DFT results

HSE06 on r2SCAN+rVV10 geometries predicts that an unsupported 8-cation-layer HfO2 (011) slab cleaved from the monoclinic P21/c phase (at -3% biaxial strain, bare) (remark: not checked against measurements; the k-mesh can miss a band edge) has an ionization energy averaged over both surfaces of 8.07 eV, an EA (average of both surfaces) of 2.30 eV and a calculated energy gap (counting any surface states) of 5.77 eV.

HSE06 on r2SCAN+rVV10 geometries gives a T-phase (P42/nmc) ZrO2 (001) film with 6 layers of metal ions and vacuum on both sides (indexed on a 3.6 × 3.6 × 5.2 Å cell, at +1.5% biaxial strain, bare) (remark: not checked against measurements; it may have no barrier to the lower form; only metastable; the k-mesh can miss a band edge) an ionization energy averaged over both surfaces of 8.18 eV, an EA (average of both surfaces) of 3.06 eV and a calculated energy gap (counting any surface states) of 5.12 eV.

r2SCAN+rVV10 predicts that an unsupported 5-cation-layer Hf0.5Zr0.5O2 (-111) slab cleaved from the monoclinic P21/c phase (Hf and Zr in alternate planes, with 1 × (O added as a peroxide) on each face per 44 Å² cell) (remark: not checked against measurements; the k-mesh can miss a band edge) has an ionisation energy I measured to the upper of the slab's two vacuum levels of 7.27 eV, a surface ionization potential on the side where the vacuum level lies lower of 7.24 eV, an EA (higher-vacuum-level surface) of 3.19 eV, a χ (surface with lower E_vac) of 3.16 eV and a calculated energy gap (counting any surface states) of 4.08 eV.